First-principles data

anatase (titanium dioxide), initialized in the C2/c phase / revPBE (remark: doubtful: it includes the strain energy of another functional's geometry) / ΔE vs. anatase: 0.030 meV/atom